First-principles data

MnBe2B2 (Immm), no spin by r²SCAN → density 4.12 g/cm³, cohesive energy 4.53 eV/atom, states at Fermi level 0.395 per eV per atom
V2Ta (P63/mmc, No. 194) by r²SCAN → density 10.50 g/cm³, cohesive energy 5.90 eV/atom, states at Fermi level 0.752 per eV per atom
FeAsSe (P21/c) by r²SCAN → density 7.40 g/cm³, cohesive energy 3.56 eV/atom [experimental value: density = 7.24 g/cm³ (arsenopyrite type, 298 K, X-ray density)]
NiCoFe2 (I4/mmm, No. 139) by PBE → density 8.38 g/cm³, energy above competing phases 65 meV/atom, cohesive energy 4.91 eV/atom, states at Fermi level 1.00 per eV per atom
MnO (P-6m2, No. 187) by r2SCAN+U → density 5.35 g/cm³, energy above competing phases 73 meV/atom [experimental value: MnO (manganosite, periclase group, Fm-3m): density = 5.365 g/cm³]
Bi2MnTi4Mg (I4/mcm, No. 140) by r²SCAN → density 7.42 g/cm³, energy above competing phases 143 meV/atom, cohesive energy 3.65 eV/atom, states at Fermi level 0.96 per eV per atom
Sc2YGdO6 (Pmc21, No. 26) by PBE → density 5.19 g/cm³, energy above competing phases 26 meV/atom, cohesive energy 6.99 eV/atom
Nb2MnSr3O9 (P321, No. 150) by r2SCAN+U → density 5.42 g/cm³, energy above competing phases -21 meV/atom
Ba2CdWO6 (I4/m) by r²SCAN → density 7.58 g/cm³, energy above competing phases -32 meV/atom, cohesive energy 5.66 eV/atom
rutile PtO2 (P42/mnm) by r2SCAN+rVV10 → density 11.64 g/cm³, energy above competing phases 41 meV/atom, cohesive energy 4.57 eV/atom, states at Fermi level 0.26 per eV per atom [experimental value: PtO2 (phase not stated): density = 10200 kg/m³, or 10.2 g/cm³ (298 K)]
NiNa3O4 (P2/c, No. 13) by r2SCAN+U → density 3.60 g/cm³, energy above competing phases 99 meV/atom
HfAuTlSe3 (Cmcm, No. 63) by r²SCAN → density 8.65 g/cm³, energy above competing phases 91 meV/atom, cohesive energy 4.10 eV/atom
TaOsCoO6 (P42nm, No. 102) by r²SCAN → density 8.82 g/cm³, cohesive energy 6.11 eV/atom
Zr2Te4O11Cl2 (P-1) by r2SCAN+rVV10 → density 4.89 g/cm³, energy above competing phases -20 meV/atom, cohesive energy 4.91 eV/atom
KSc(C2O4)2·2H2O (P6222, No. 180) by r2SCAN+rVV10 → density 1.92 g/cm³, energy above competing phases 62 meV/atom, cohesive energy 5.31 eV/atom
Ag2KSbS4 (I-42m, No. 121) by r2SCAN+rVV10 → density 4.26 g/cm³, energy above competing phases 8 meV/atom, cohesive energy 3.27 eV/atom
Mn2CsSb2 (I4/mmm, No. 139) by PBEsol → density 5.95 g/cm³, states at Fermi level 0.54 per eV per atom
Li2MnTeO6 (Pnn2) by PBE → density 4.72 g/cm³, energy above competing phases -13 meV/atom, cohesive energy 4.41 eV/atom
KSb2 (C2/m, No. 12) by r²SCAN → density 4.32 g/cm³, energy above competing phases -15 meV/atom, cohesive energy 2.38 eV/atom
Nb2Zr3Ge3B (P63/mcm, No. 193) by r²SCAN → density 7.56 g/cm³, energy above competing phases 15 meV/atom, cohesive energy 6.17 eV/atom, states at Fermi level 0.32 per eV per atom
NaCs2SbF6 (Fm-3m, No. 225) by r2SCAN+rVV10 → density 4.78 g/cm³, energy above competing phases 60 meV/atom, cohesive energy 3.93 eV/atom
NaN2H5 (Cc, No. 9) by r²SCAN → density 1.20 g/cm³, energy above competing phases 31 meV/atom, cohesive energy 3.14 eV/atom
V2S3O12 (R-3, No. 148) by r²SCAN → density 2.95 g/cm³, energy above competing phases -37 meV/atom, cohesive energy 4.88 eV/atom
AgAlTe2 (Pna21) by r²SCAN → density 5.26 g/cm³, energy above competing phases -33 meV/atom, cohesive energy 3.19 eV/atom
K3BiF6 (P21/c) by r2SCAN+rVV10 → density 3.89 g/cm³, cohesive energy 3.93 eV/atom
Li3LaSb2 (P-3m1) by r2SCAN+rVV10 → density 4.86 g/cm³, energy above competing phases -33 meV/atom, cohesive energy 3.47 eV/atom
ScLiTe2 (P-3m1, No. 164) by r²SCAN → density 4.95 g/cm³, energy above competing phases 31 meV/atom, cohesive energy 3.90 eV/atom
Fe2CuNa3O6 (C2/m, No. 12) by r2SCAN+U → density 4.39 g/cm³, energy above competing phases 53 meV/atom, states at Fermi level 0.28 per eV per atom
Al2MnNiO6 (R3, No. 146) by r2SCAN+U → density 4.89 g/cm³, energy above competing phases 28 meV/atom
PdRbCs5Te2 (I-4m2, No. 119) by PBE → density 3.62 g/cm³, energy above competing phases 29 meV/atom, cohesive energy 2.10 eV/atom
Fe8B12O29 (P-43m) by r2SCAN+U → density 4.06 g/cm³
TlSiTe2 (C2/m, No. 12), no spin by r²SCAN → density 5.63 g/cm³, cohesive energy 3.02 eV/atom